formula  space group  case  theory  mean Be–N distance (defect Be to 3 N neighbours) [angstrom]  net μ_spin [Bohr magnetons]
wurtzite GaN  P6_3mc  arsenic–beryllium complex (As_N–Be_Ga), defect charge 0, Cs point symmetry  DFT-r2SCAN  1.731  1